* LuCoSi [P4/nmm]: DFT-LDA density of states within about 0.2 eV of the Fermi energy 0.781 states/eV per atom
* Pt₂PdGe [Fmmm], same cell size and shape as Pt₂NiGe: optB88-vdW (remark: doubtful: the average over energy may be far from the value at the Fermi level itself, and can even change the other way) density of states within about 0.2 eV of the Fermi energy 0.233 states/eV per atom
* MgTiAu₂ [P6₃/mmc], same cell size and shape as MgScAu₂: GGA-PBEsol density of states within about 0.2 eV of the Fermi energy 0.700 states/eV per atom
* MnAl [Pm-3m], +1% biaxial strain in the (111) plane: r²SCAN density of states within about 0.2 eV of the Fermi energy 0.503 states/eV per atom, average electron speed at the Fermi level 5.523 10⁵ m/s, spin polarization near EF -44.14 %, maximum local spin moment 3.454 μB, E_strain 2.424 meV/atom, average in-plane stress (tensile positive) 2.935 GPa [experiment: unstrained MnAl (τ, P4/mmm): ordered moment 1.94 μB (for Mn)]
* NiCu₂Al₃ [P-3m1]: r²SCAN density of states within about 0.2 eV of the Fermi energy 0.182 states/eV per atom, unscreened plasma energy averaged over polarisation directions 6.660 eV, in-plane Drude plasma frequency 6.781 eV, bare c-axis plasma frequency ωp,c 6.411 eV, orientation-averaged ρλ product 12.30 10⁻¹⁶ Ω m², basal-plane resistivity scaling figure of merit (ρ0λ) 12.00 10⁻¹⁶ Ω m²
* HfTiCoNi [Amm2]: r²SCAN density of states within about 0.2 eV of the Fermi energy 0.802 states/eV per atom, average electron speed at the Fermi level 2.626 10⁵ m/s
* La₂RhPd [Amm2]: r²SCAN density of states within about 0.2 eV of the Fermi energy 0.572 states/eV per atom, average electron speed at the Fermi level 5.319 10⁵ m/s, unscreened plasma energy averaged over polarisation directions 4.413 eV, orientation-averaged ρλ product 14.77 10⁻¹⁶ Ω m²
* Ag₈Al [I4/mmm]: mBEEF density of states within about 0.2 eV of the Fermi energy 0.266 states/eV per atom
* ZnCo₃Ge₂ [P6/mmm]: HSE03 density of states within about 0.2 eV of the Fermi energy 0.220 states/eV per atom, spin polarization near EF -22.00 %, maximum local spin moment 1.476 μB
* Zn₂NI [P6₃/mmc], under an applied pressure of 0.5 GPa: v2-sregTM density of states within about 0.2 eV of the Fermi energy 0.118 states/eV per atom
* TaCo₄Al₅ [P4/mmm]: DFT-LDA density of states within about 0.2 eV of the Fermi energy 0.498 states/eV per atom
* TiTaNbMo₃ [Cmm2]: r2SCAN+rVV10 density of states within about 0.2 eV of the Fermi energy 0.902 states/eV per atom, unscreened plasma energy averaged over polarisation directions 6.539 eV, orientation-averaged ρλ product 7.249 10⁻¹⁶ Ω m²
* LaGe₅ [Immm], under biaxial strain of +2.25% in the (100) plane: r2SCAN+SOC density of states within about 0.2 eV of the Fermi energy 0.411 states/eV per atom, E_strain 9.754 meV/atom, average in-plane stress (tensile positive) 3.127 GPa
* B19 WIr, under biaxial strain of -0.75% in the (010) plane: vdW-DF2 density of states within about 0.2 eV of the Fermi energy 0.699 states/eV per atom, average electron speed at the Fermi level 5.338 10⁵ m/s, E_strain 3.495 meV/atom, average in-plane stress (tensile positive) -4.610 GPa
* Mg₆IrAg₂ [P-3m1]: HSE density of states within about 0.2 eV of the Fermi energy 0.326 states/eV per atom
* NiZnGe [Imma]: r²SCAN density of states within about 0.2 eV of the Fermi energy 0.499 states/eV per atom
* Nb₅Mo₃ [P4/mmm], under an applied pressure of 6 GPa: GGA-PBEsol density of states within about 0.2 eV of the Fermi energy 0.688 states/eV per atom
* ZrVCSi [P-3m1], same cell size and shape as TiVCSi: HSE density of states within about 0.2 eV of the Fermi energy 0.298 states/eV per atom
* OsIr7 [Fm-3m]: r²SCAN density of states within about 0.2 eV of the Fermi energy 0.828 states/eV per atom
* Mg₂YPt₂ [I4/mmm]: optB88-vdW density of states within about 0.2 eV of the Fermi energy 0.489 states/eV per atom
* Hf₂SnSe₄Te₂ [P3m1]: optB88-vdW density of states within about 0.2 eV of the Fermi energy 0.230 states/eV per atom
* HfPt₂Ga [P6₃/mmc], under biaxial strain of -0.75% in the (11-20) plane: HISS density of states within about 0.2 eV of the Fermi energy 0.270 states/eV per atom, E_strain 2.051 meV/atom, average in-plane stress (tensile positive) -2.721 GPa
* Mg4PtAgGe2 [P-6m2]: optB86b-vdW density of states within about 0.2 eV of the Fermi energy 0.362 states/eV per atom
* W₂TiB₂ [P4/mbm]: MS1 density of states within about 0.2 eV of the Fermi energy 0.213 states/eV per atom
* copper germanium telluride [Imm2], ε_biax = +2% in the (010) plane, all other strains zero: GGA-PBEsol density of states within about 0.2 eV of the Fermi energy 0.209 states/eV per atom, E_strain 8.534 meV/atom, average in-plane stress (tensile positive) 2.464 GPa
* Hf2VCN2 [Imm2]: r²SCAN (remark: not the ground state; doubtful) density of states within about 0.2 eV of the Fermi energy 0.486 states/eV per atom, unscreened plasma energy averaged over polarisation directions 4.589 eV, orientation-averaged ρλ product 10.62 10⁻¹⁶ Ω m²
* Y2PtAu [P4/mmm]: SCAN (remark: doubtful) density of states within about 0.2 eV of the Fermi energy 0.608 states/eV per atom, average electron speed at the Fermi level 6.286 10⁵ m/s
* AuSnIn₂ [Pm], same cell size and shape as AuAgIn₂: r²SCAN density of states within about 0.2 eV of the Fermi energy 0.338 states/eV per atom, average electron speed at the Fermi level 10.92 10⁵ m/s, unscreened plasma energy averaged over polarisation directions 8.461 eV, orientation-averaged ρλ product 8.768 10⁻¹⁶ Ω m²
* HfTaN [Pmn2₁]: r²SCAN density of states within about 0.2 eV of the Fermi energy 0.216 states/eV per atom, unscreened plasma energy averaged over polarisation directions 2.758 eV, orientation-averaged ρλ product 32.70 10⁻¹⁶ Ω m²
* SnWMoTe6 [Cm]: r²SCAN density of states within about 0.2 eV of the Fermi energy 0.324 states/eV per atom
* Al3N2As [I-4m2], on the lattice of Ga3N2As: DFT-LDA density of states within about 0.2 eV of the Fermi energy 0.135 states/eV per atom
* VGa [Cmcm]: BEEF-vdW density of states within about 0.2 eV of the Fermi energy 0.580 states/eV per atom, average electron speed at the Fermi level 2.822 10⁵ m/s